Computed values

| formula | system | method | remark | result |
|---|---|---|---|---|
| adsorbed Rh cluster of size n = 4 on Pt(111) | energetically best arrangement flat on the substrate | r²SCAN+rVV10 | includes a change of the slab's own moment | shortest Rh-Rh distance within the cluster 2.56 Å; shortest distance to a surface Pt atom 2.58 Å; net Bader charge on the cluster 0.64 e; net Hirshfeld spin moment on the cluster 5.7 μB; adhesion energy against the free cluster frozen in this shape (positive if bound) 11.01 eV |
| adsorbed Rh cluster of size n = 6 on Ir(111) | energetically best arrangement flat on the substrate | r²SCAN+rVV10 | - | shortest Rh-Rh distance within the cluster 2.61 Å; shortest distance to a surface Ir atom 2.56 Å; net Bader charge on the cluster 0.21 e; net Hirshfeld spin moment on the cluster 5.3 μB; adhesion energy against the free cluster frozen in this shape (positive if bound) 17.55 eV |
| a 3-atom Rh cluster on Ag(111) | lowest flat-lying form | r²SCAN+rVV10 | - | shortest Rh-Rh distance within the cluster 2.48 Å; shortest distance to a surface Ag atom 2.63 Å; net Bader charge on the cluster -0.20 e; net Hirshfeld spin moment on the cluster 3.3 μB; adhesion energy against the free cluster frozen in this shape (positive if bound) 5.74 eV |
| 4-atom Rh cluster on bare W-terminated WC(0001) | energetically preferred 3D or upright adsorption geometry | r²SCAN+rVV10 | - | shortest Rh-Rh distance within the cluster 2.56 Å; shortest distance to a surface W atom 2.53 Å; net Bader charge on the cluster -1.49 e; net Hirshfeld spin moment on the cluster 2.6 μB; adhesion energy against the free cluster frozen in this shape (positive if bound) 12.42 eV |
| a 4-atom Rh cluster on Mo(110) | lowest flat-lying form | r²SCAN+rVV10 | - | shortest Rh-Rh distance within the cluster 2.76 Å; shortest distance to a surface Mo atom 2.42 Å; net Bader charge on the cluster -2.40 e; net Hirshfeld spin moment on the cluster 0.0 μB; adhesion energy against the free cluster frozen in this shape (positive if bound) 20.08 eV |
| supported Rh_2 cluster on a single layer of MoSe<sub>2</sub> | energetically best arrangement flat on the substrate | r²SCAN+rVV10 | - | shortest Rh-Rh distance within the cluster 2.97 Å; shortest distance to a surface Se atom 2.29 Å; net Bader charge on the cluster 0.09 e; net Hirshfeld spin moment on the cluster 1.4 μB; adhesion energy against the free cluster frozen in this shape (positive if bound) 4.44 eV |
| adsorbed Rh cluster of size n = 5 on Ti(0001) | energetically best arrangement flat on the substrate | PBEsol | the program warned about an electronic state; the slab's magnetism may be an artefact | shortest Rh-Rh distance within the cluster 2.73 Å; shortest distance to a surface Ti atom 2.28 Å; net Hirshfeld spin moment on the cluster 0.0 μB; adhesion energy against the free cluster frozen in this shape (positive if bound) 28.16 eV |
| Rh_n (n = 3) on O-precovered W(110) (½ ML O in threefold hollows, 2×1 periodicity) | most stable isomer identified, with any surface reaction | r²SCAN+rVV10 | it reacts with the surface, and a lower structure may well be missing | shortest Rh-Rh distance within the cluster 2.76 Å; shortest distance to a surface W atom 2.43 Å; net Bader charge on the cluster -1.55 e; net Hirshfeld spin moment on the cluster 0.0 μB; adhesion energy against the free cluster frozen in this shape (positive if bound) 13.26 eV |
| Rh_3 supported on Si(100)(2×1)-F, two F per dimer (one on each dimer atom) | most stable isomer identified, with any surface reaction | r²SCAN+rVV10 | may include a change of the surface itself; an atom lies within the surface; it reacts with the surface, and a lower structure may well be missing | shortest Rh-Rh distance within the cluster 2.73 Å; shortest distance to a surface Si atom 2.22 Å; net Bader charge on the cluster -3.15 e; net Hirshfeld spin moment on the cluster 0.4 μB; adhesion energy against the free cluster frozen in this shape (positive if bound) 12.90 eV |
| Rh_3 on low-temperature (α) cristobalite SiO<sub>2</sub>(101), 4.9 Cl·nm⁻² | energetically preferred 3D or upright adsorption geometry | r²SCAN+rVV10 | the heaped form may be barely stable, or a saddle | shortest Rh-Rh distance within the cluster 2.35 Å; shortest distance to a surface Cl atom 2.46 Å; net Bader charge on the cluster 0.01 e; net Hirshfeld spin moment on the cluster 3.0 μB; adhesion energy against the free cluster frozen in this shape (positive if bound) 1.27 eV |
| Rh_4 cluster on the clean Ta-terminated θ-TaN(0001) surface | energetically best arrangement flat on the substrate | PBEsol | - | shortest Rh-Rh distance within the cluster 2.87 Å; shortest distance to a surface Ta atom 2.46 Å; net Bader charge on the cluster -3.07 e; net Hirshfeld spin moment on the cluster 0.0 μB; adhesion energy against the free cluster frozen in this shape (positive if bound) 24.56 eV |
| adsorbed Rh cluster of size n = 4 on Cu(111) | energetically preferred 3D or upright adsorption geometry | r²SCAN+rVV10 | - | shortest Rh-Rh distance within the cluster 2.42 Å; shortest distance to a surface Cu atom 2.45 Å; net Bader charge on the cluster -0.30 e; net Hirshfeld spin moment on the cluster 4.7 μB; adhesion energy against the free cluster frozen in this shape (positive if bound) 7.35 eV |